With r2SCAN, we obtain for a neutral vacancy on the Sn sublattice (V(Sn)) (site 1 of 3) in Au3CuNi2Sn6 (#164) (36-atom cell) an average outward relaxation of the first-neighbor shell around the defect of -0.034 Å and a maximum host-atom displacement of 0.073 Å. Calculations on TaTi4W13 (#8) (middle pair) with PBEsol (remark: doubtful: the reference from which the result counts may be unsound) yield a pair interaction energy E_int (negative values indicate attraction) of 0.033 eV.